First-principles data

Calculations on Al on Ga's site next to interstitial O in β-Ga2O3 in C2/m (charge -1, spin 1/2, on the Ga site with 6 O at a mean 2.00 Å, about C1 symmetry, nucleus: Ga with 6 O at 1.93 to 2.19 Å, 2.49 Å from the atom with the most spin) with DFT-HSE06 (remark: this charge is never the stable one; the isotropic part lacks core polarization) yield a gallium-69 hyperfine parameter along the principal axis of weakest coupling of -37.0 MHz, a middle principal value of A(⁶⁹Ga) by magnitude of -37.8 MHz and a gallium-69 hyperfine parameter along the principal axis of strongest coupling of -40.7 MHz.
Calculations on As on the N site (As$_{N}$) in gallium nitride (charge +1, spin 1/2, about C1 symmetry, nucleus: Ga with 3 N at 1.91 to 1.93 Å and 1 As at 2.31 Å, 2.31 Å from the atom with the most spin) with DFT-HSE06 (remark: the isotropic part lacks core polarization) yield a gallium-69 hyperfine parameter along the principal axis of weakest coupling of -35.8 MHz, a middle principal value of A(⁶⁹Ga) by magnitude of -79.9 MHz and a gallium-69 hyperfine parameter along the principal axis of strongest coupling of -81.3 MHz.
Calculations on Li on the Zn site (Li$_{Zn}$) in IGZO in P2/m (Ga and Zn ordered in rows, charge +1, spin 1, about C1 symmetry, nucleus: Ga with 4 O at 1.84 to 1.87 Å, 2.66 Å from the atom with the most spin) with DFT-HSE06 (remark: the isotropic part lacks core polarization) yield a gallium-69 hyperfine parameter along the principal axis of weakest coupling of -17.2 MHz, a middle principal value of A(⁶⁹Ga) by magnitude of -17.6 MHz and a gallium-69 hyperfine parameter along the principal axis of strongest coupling of -18.2 MHz.
With DFT-HSE06, we obtain for a vacancy of Ga in zinc-blende GaP in F-43m (charge -2, spin 1/2, about C3v symmetry, nucleus: Ga with 4 P at 2.36 to 2.37 Å, 5.93 Å from the atom with the most spin, mean of 3 alike) (remark: the isotropic part lacks core polarization) a gallium-69 hyperfine parameter along the principal axis of weakest coupling of 5.41 MHz, a middle principal value of A(⁶⁹Ga) by magnitude of 5.84 MHz and a gallium-69 hyperfine parameter along the principal axis of strongest coupling of 12.8 MHz.